Calculated properties

At the r2SCAN+rVV10 level, a free-standing (111) slab of polar orthorhombic (Pca21) Hf$_{0.5}$Zr$_{0.5}$O$_2$ with 5 cation layers (polar axis c, Hf and Zr in alternate planes, with 1 × (O replaced by N on the positive face and H⁺ added on the negative face) per 45 Å² cell) (remark: not checked against measurements) shows a mean bond length of N bound to 4 cations (at the polarization's positive face) of 2.14 Å, a mean Bader charge of N bound to 4 cations (at the polarization's positive face) of -1.68 e, a mean bond length of O bound to 2 cations (at the polarization's positive face) of 2.04 Å, a mean Bader charge of O bound to 2 cations (at the polarization's positive face) of -1.29 e, a mean bond length of O bound to 3 cations (at the polarization's positive face) of 2.18 Å and a mean Bader charge of O bound to 3 cations (at the polarization's positive face) of -1.34 e.
At the r2SCAN+rVV10 level, a free-standing (001) slab of polar orthorhombic (Pca21) HfO$_2$ with 6 cation layers (polar axis c, with 1 × (3 O replaced by 2 N) on each face per 26 Å² cell, faces named by its polarization as cut) (remark: not checked against measurements; the film left that phase as it relaxed, and what it became depends on the search) shows a mean bond length of N bound to 4 cations (at the polarization's negative face) of 2.12 Å, a mean Bader charge of N bound to 4 cations (at the polarization's negative face) of -1.69 e, a mean bond length of O bound to 2 cations (at the polarization's negative face) of 2.00 Å, a mean Bader charge of O bound to 2 cations (at the polarization's negative face) of -1.27 e, a mean bond length of O bound to 3 cations (at the polarization's negative face) of 2.11 Å and a mean Bader charge of O bound to 3 cations (at the polarization's negative face) of -1.32 e.